Calculated properties

According to DFT (r2SCAN), WC (#187) (WC-type structure, in shear on (11-22) along [11-2-3], other stresses relaxed) has a strain normal to the plane (at 1.4% shear strain) of 0.1 %, a strain normal to the plane (at 3.5% shear strain) of 0.4 %, a strain normal to the plane (at 7% shear strain) of 0.9 %, a strain normal to the plane (at 10.5% shear strain) of 1.6 %, a strain normal to the plane (at 14% shear strain) of 2.4 % and a strain normal to the plane (at 17.5% shear strain) of 3.4 %.
According to HSE06 on r2SCAN geometries, a Zn atom (bonded to 4 O at 1.91 to 2.14 Å) in amorphous oxide of Ga and Zn in the atomic ratio 1:1 (defect-free, quenched sample 8) (remark: such values missed their lab check; a learned potential made the glass) has a quadrupole coupling C_Q of ⁶⁷Zn of 29.0 MHz.
According to PBEsol on r2SCAN+rVV10 geometries, a zero-bias MIM junction of FE HfO2(001) (Pca2_1) with W(110) on both sides (8 cation planes thick, bcc W strained to fit the film, abrupt single-domain model, polarization counted from cubic fluorite, with 1/2 O removed for each outermost cation at its top interface, polarized toward the top interface) (remark: not checked against measurements; includes any change in the interface's reconstruction) has an energy change from the stoichiometric interface (relative to O2 at 0 K, uncorrected) of 4.53 eV per O removed.
At the hybrid DFT (HSE06) level, C on N's site with added H near the interface of Si3N4 on the polar faces of GaN (6.0 Å into the GaN from interface 2, the N face, (000-1), of GaN against Si3N4) (remark: one site in one model; not checked against measurements) shows a passivation reaction energy (negative if exothermic) exchanging atoms with H2 molecules (Fermi level at mid-gap of GaN) of -0.26 eV.
At the HSE06 on r2SCAN geometries level, an In atom (bonded to 6 O; 2.61 Å from the defect) at interstitial H (charge -1; as a hydroxyl; nearest metals In at 2.5 Å, In at 2.6 Å, In at 2.7 Å, In at 2.9 Å and In at 3.0 Å) in a-In2O3 (remark: such values missed their lab check, which had only other elements; a learned potential made the glass; it may ionize in a larger cell; metals trap two of the electrons, and in HSE06 such forms are almost never as stable as charge +1) shows a quadrupole coupling C_Q of ¹¹⁵In of -146 MHz.
At the transition-state theory on HSE06-D3(BJ)//r2SCAN+rVV10 with a ωB97M-V cluster correction level, the reaction O-Ge(OEt)3* + H2O → O-Ge(OH)(OEt)2* + EtOH (co-reactant's ligand exchange; following O-H* + Ge(OEt)4 → O-Ge(OEt)3* + EtOH; the grafted Ge is bonded to one O of the surface) on low-cristobalite SiO2(101) carrying 4.9 single (Q³) SiOH groups per 100 Å² (1.63 nm² cell) (remark: r2SCAN+rVV10 missed its lab check on barriers; a higher saddle may lie on the way; the products lie above the transition state) shows a log10 of the rate constant of crossing the barrier in s⁻¹ (from the adsorbed state, 300 °C) of 3.4 and a log10 of the rate constant of crossing the barrier in s⁻¹ (from the adsorbed state, 400 °C) of 4.6.
At the HSE06 on r2SCAN geometries level, an O atom (bonded to 1 In and 2 Ga; 2.30 Å from the defect) at interstitial H (charge -1; as a hydroxyl; nearest metals Ga at 2.6 Å, Ga at 2.6 Å, Ga at 2.8 Å, Ga at 2.8 Å and In at 3.0 Å) in amorphous oxide of In and Ga in the atomic ratio 1:5 (remark: such values missed their lab check; a learned potential made the glass; the structure isn't a minimum in HSE06; metals trap two of the electrons, and in HSE06 such forms are almost never as stable as charge +1; includes a lasting rearrangement of the glass) shows a quadrupole coupling C_Q of ¹⁷O of 6.00 MHz.
According to RPBE//r2SCAN+rVV10, the reaction H2 → H* + H* (dissociative adsorption) on bare GaN film surface, (10-10) orientation (0.99 nm² cell) (remark: not checked against measurements) has an adsorption energy before reaction (negative if bound) of 0.03 eV, a reaction energy (from the separated reactants to the product) of -1.14 eV and a reaction energy (from the separated reactants to the product, at the best site found) of -1.58 eV.